Simulation summary

formula & space group & system & functional & remark & result \\
\hline
Pt7Ag6(10-11) surface & No. 166 & slab thickness = 13.5 Å & HISS & - & workfunction 4.71 eV \\
K2ScTlCl6 & R3 & Rb substituting for K (site 1 of 2), 1 in 8 & PBEsol & - & calculated max. energy gap near EF 3.386 eV; calculated E_LUMO − E_HOMO 3.386 eV \\
HgB2C8N8 & P-3m1 & - & rVV10 & - & conduction-band effective mass 1.44 m_0 \\
ordered Ba0.5Sr2.5Au2Zn2As4 & No. 12 & - & PET-MAD-S 1.6+D3(BJ) (machine-learned potential) & - & bulk modulus 59 GPa \\
Ca3La3Pd4 & No. 5 & Pt_Pd defect (site 1 of 3), 1 out of 12 & r2SCAN+SOC & doubtful: it includes the strain energy of another functional's geometry & energy of substitution -0.76 eV \\
ordered GeS0.5Se0.25Te0.25(11-20) surface & No. 160 & slab thickness = 5.9 Å & HSEsol & doubtful: it includes the strain energy of another functional's geometry & surface energy per unit area 0.36 J m-2 \\
Sr2Zn7Al & C222 & - & PBEsol & - & DOS within ~0.4 eV of EF 0.477 states/eV per atom \\
VPt2Pd & No. 123 & neutral Vac_Pd defect, 32-atom simulation cell, with respect to the elemental phases & PBEsol & - & defect formation energy 1.82 eV \\